DFT results

Q: What does HSE06+SOC give for holes in chalcopyrite ZnGeSb2 in I-42d?
A: The highest power factor over relaxation time (300 K) is 4.2 ×10¹⁰ W/(m K² s), the highest power factor over relaxation time (600 K) is 16 ×10¹⁰ W/(m K² s) and the highest power factor over relaxation time (900 K) is 33 ×10¹⁰ W/(m K² s).